Compound & Symmetry & Case & Method & Ionisation energy [eV] \\
\hline
CsGeSbBr$_6$(11-20) & P312 & film 10.8 angstroms in thickness & MGGAC & 6.68 \\